Simulation summary

formula  space group  case  functional  remark  formation energy [eV]
KLa₂TaO₆  C2/m, no. 12  neutral missing K atom (VK), supercell size: 40 atoms, reference: pure elements  MACE-MPA-0+D3(BJ) (machine-learned potential)  -  2.23
RbCd4P2As  R-3m  neutral P vacancy, 32-atom cell, from the pure elements  BEEF-vdW  doubtful: it includes the strain energy of another functional's geometry  1.30
Y₃Sc₅N₈  Cm, no. 8  neutral missing N atom (VN) (site 5 of 8), supercell size: 32 atoms, reference: pure elements  r²SCAN+SOC  doubtful: it includes the strain energy of another functional's geometry  3.88
Cd₄Sn₅GeO₁₆  P-1, no. 2  neutral missing O atom (VO) (site 2 of 8), supercell size: 52 atoms, reference: pure elements  r²SCAN+rVV10  doubtful: it includes the strain energy of another functional's geometry  3.92
Mg4ScZn5  P4/mmm  neutral Zn vacancy (site 2 of 3), 40-atom cell, from the pure elements  PET-MAD-S 1.6 (machine-learned potential)  -  1.08
ZrRuFeSn  F-43m, no. 216  neutral missing Sn atom (VSn), supercell size: 32 atoms, reference: pure elements  r²SCAN+rVV10  doubtful: the cells may be in different spin or electronic states, so their differences needn't come from the stated change  5.78
Ga₂AlP₃  P-4m2, no. 115  neutral missing Ga atom (VGa) (site 2 of 3), supercell size: 48 atoms, reference: pure elements  r²SCAN+D3(BJ)-ATM  -  4.98
ordered Ag₃In₀.₅Al₀.₅  R-3, no. 148  neutral In on the Al site (InAl), supercell size: 32 atoms, reference: pure elements  r²SCAN  -  -0.21
Mo₃Re₂S₇Te₃  Cm, no. 8  neutral missing S atom (VS) (site 4 of 7), supercell size: 30 atoms, reference: pure elements  HSE06  doubtful: it includes the strain energy of another functional's geometry  2.01
Pd₃NiSi₄  Pm, no. 6  neutral missing Si atom (VSi) (site 3 of 4), supercell size: 32 atoms, reference: pure elements  MS0  doubtful: it includes the strain energy of another functional's geometry  0.76
Hf₅S₅Se₃Te₂  Cm, no. 8  neutral missing S atom (VS) (site 3 of 5), supercell size: 30 atoms, reference: pure elements  PET-MAD-S 1.6+D3(BJ) (machine-learned potential)  -  4.36
Hf₃Ta₄C₇  C2/m, no. 12  neutral missing C atom (VC) (site 1 of 4), supercell size: 42 atoms, reference: pure elements  PBEsol  -  0.82
In₄N₂PAs  P3m1, no. 156  neutral missing In atom (VIn) (next to 4 N), supercell size: 32 atoms, reference: pure elements  LDA  doubtful: it includes the strain energy of another functional's geometry  4.44
InGa₅PAs₅  Pm, no. 6  neutral missing Ga atom (VGa) (site 3 of 5), supercell size: 24 atoms, reference: pure elements  r²SCAN  doubtful  3.76
CaPd₂GeSi  P4/nmm, no. 129  neutral missing Pd atom (VPd) (5-fold site), supercell size: 30 atoms, reference: pure elements  optB88-vdW  doubtful: it includes the strain energy of another functional's geometry  1.23
ordered InAs₀.₇₅Sb₀.₂₅  P1, no. 1  neutral As on the Sb site (AsSb), supercell size: 32 atoms, reference: pure elements  PBEsol  -  -0.25
Cd₂Zn₃S₃Se₂  Cm, no. 8  neutral missing S atom (VS) (next to 4 Zn), supercell size: 30 atoms, reference: pure elements  PET-MAD-S 1.6 (machine-learned potential)  -  4.11
Ba2La4Sb3O2  I4/mmm  neutral B interstitial, 33-atom cell, from the pure elements  r²SCAN+D3(BJ)  -  1.71
Ti₃PtC₂  P6₃/mmc, no. 194  neutral missing Ti atom (VTi) (3-fold site), supercell size: 48 atoms, reference: pure elements  HSE06  doubtful: it includes the strain energy of another functional's geometry  5.36
W₂Mo₃S₉Se  -  neutral missing S atom (VS) (site 8 of 9) in a sheet, supercell size: 30 atoms, reference: pure elements  HSE06  -  3.00
TiTa2VSi8  C2  neutral Si vacancy (next to 4 Si, 2 Ta and 2 V), 36-atom cell, from the pure elements  HSE06  doubtful: it includes the strain energy of another functional's geometry  -0.15
Sc2GeSe4  R3m  neutral Ge-on-Se antisite (site 2 of 4), 28-atom cell, from the pure elements  r²SCAN+rVV10  -  4.49
PtPd₂Te₃Se₃  -  neutral missing Se atom (VSe) in a sheet, supercell size: 36 atoms, reference: pure elements  GAM  doubtful: it includes the strain energy of another functional's geometry  0.13
Nb₁₅Ru  Pm-3m, no. 221  neutral missing Nb atom (VNb) (site 2 of 4), in the niobium-rich limit, using a cell of 32 atoms  HSE06  doubtful: it includes the strain energy of another functional's geometry  2.26